Computed values

Calculations on Ba5As3 (P63/mcm, No. 193) with r²SCAN+rVV10 yield a heat of formation of -1.29 eV atom⁻¹.